DFT (r2SCAN) run on ordered In0.5Al0.125Ga0.375S0.75Se0.25, two-dimensional structure (remark: doubtful) finished: harmonic mean of the directional hole effective masses = 3.569 m0
DFT-PBEsol run on In3P2As in C2 finished: Hill-averaged shear modulus GH = 30.29 GPa, Hill-averaged Young's modulus = 78.33 GPa, νH = 0.293, Vickers hardness predicted by an empirical model = 4.574 GPa, vL (polycrystal) = 4.516 km s⁻¹